DFT results

With r²SCAN+rVV10, we obtain for a surface O atom (bonded to 3 Hf, and to Hf of the adsorbate; 1.3 Å below the adsorbate-free surface's top heavy atom) beside the adsorbed product of the step Hf(NMe2)3* → Hf(NMe2)2* + NMe2* (earlier: Hf(NMe2)4 dissociates at its bond to NMe2) on bare monoclinic-phase HfO2 (-111) substrate (coverage 0.76 × 10¹⁴ cm⁻²) (remark: the product may have lower forms) a length of the shortest oxygen–hafnium bond of 2.07 Å, a maximum O–Hf bond length of 2.19 Å and a length of the O-Hf bond to the adsorbed species of 2.54 Å.